ordered Ta0.5Nb0.5 (No. 65) was studied in DFT-LDA, where its average volume per atom equals 17.1 Å3/atom. Within r2SCAN meta-GGA, Li2GeSe2Te (No. 44) is found to have a unit-cell parameter a of 4.126 Å, a lattice parameter b of 12.29 Å, a c-axis length of 6.115 Å, a density ρ of 3.986 g/cc, a mean distance to the closest neighbouring atom of 2.442 Å and a shortest Te–X distance (X in the first shell) of 2.665 Å. Within DFT (PBEsol), antiperovskite Sr3PbO (Pm-3m) is found to have a formation energy of -1.53 eV per atom. Within r2SCAN+D3(BJ), NaAgHgGeSSe3 (No. 1) ((010) in-plane biaxial strain of +2%, no out-of-plane cell relaxation) is found to have a calculated min. direct gap of 0.626 eV. Within r2SCAN+rVV10, NiBiIn4 (P4/mmm) is found to have a formation energy of -0.06 eV per atom. Within DFT (PBEsol), Sr2Mg2PdPtSi4 (No. 21) is found to have a formation energy of -0.63 eV per atom. LaNiGa3 (No. 119) was studied in DFT (PBEsol), where its calculated band-gap energy equals 0.00 eV. Within r2SCAN meta-GGA, CaYCo2Ge2 (No. 164) (remark: doubtful: it relaxed to a cell whose proportions differ from the given one's by over 8%) is found to have a minimum optical phonon frequency ω_min at the Γ point (imaginary modes negative) of 85.91 cm⁻¹.